With hybrid DFT (HSE06), we obtain for Rh on Si's site in ZrSiO4 in I41/amd a distance from the Rh atom to its nearest neighbour, O (charge -1) of 1.89 Å, a displacement of the Rh atom from the lattice site (charge -1) of 0.32 Å, a distance from the Rh atom to its nearest neighbour, O (charge -2) of 1.92 Å, a displacement of the Rh atom from the lattice site (charge -2) of 0.57 Å, a distance from the Rh atom to its nearest neighbour, O (charge -3) of 1.95 Å and a displacement of the Rh atom from the lattice site (charge -3) of 0.94 Å.